MgPdSi (001) [P2₁/c], outermost layer Mg, subsurface Si and, on the other side, outermost layer Pd, subsurface Pd; r²SCAN; mean E_surf 1.37 J m-2; mean surface stress (fxx + fyy)/2 (tension positive) 1.2 N/m